Calculations on a freestanding ZnO thin film with (0001) orientation and 7 cation layers derived from the wurtzite structure (P63mc) (2×2 cell, 2 pairs of OH⁻ (+ face) and H⁺ (− face), 1 Zn → Mg per 36 Å² cell, dopants mid-film in the middle layers) with PBEsol on r2SCAN+rVV10 geometries (remark: not checked against measurements; sensitive to the arrangement of H; its sign can depend on which middle layer the dopants took) yield a change on doping in the vacuum-level step (polarization's positive face minus polarization's negative face) of 0.02 eV.

With r2SCAN on r2SCAN+rVV10 geometries, we obtain for a freestanding HfO2 membrane with (101) faces and 6 cation layers, derived from the tetragonal P42/nmc polymorph (indexed on a 3.6 × 3.6 × 5.2 Å cell, with 2 H2O taken up on each face, doped with 1 La for Hf and 1 interstitial H per 45 Å² cell, dopants in the middle layers) (remark: not checked against measurements; sensitive to the arrangement of H; its sign can depend on which middle layer the dopants took) a change on doping in the vacuum-level step (face with the higher vacuum level before doping minus face with the lower vacuum level before doping) of 0.78 eV.

Calculations on a vacuum-separated Hf0.5Zr0.5O2 (100) slab containing 6 cation planes and constructed from the non-centrosymmetric orthorhombic structure (space group Pca2_1) (spontaneous polarization along c, alternate-plane Hf/Zr ordering, 1×2 surface cell, unterminated, 1 Mg_Hf and 1 V_O in a 51 Å² cell, dopants in the central cation layers) with r2SCAN on r2SCAN+rVV10 geometries (remark: not checked against measurements; the doped film is only metastable; includes a rearrangement of a face; its sign can depend on which middle layer the dopants took) yield a change on doping in the vacuum-level step (face with the higher vacuum level before doping minus face with the lower vacuum level before doping) of -0.26 eV.

Calculations on a free-standing (0001) film of 7 cation layers cut from wurtzite (P63mc) AlN (2×2 cell, with 3 × (OH⁻ added on the positive face and H⁺ added on the negative face), doped with 1 Sc for Al per 33 Å² cell, dopants in the middle layers) with r2SCAN+rVV10 (remark: not checked against measurements; sensitive to the arrangement of H; its sign can depend on which middle layer the dopants took) yield a change on doping in the vacuum-level step (polarization's positive face minus polarization's negative face) of -0.07 eV.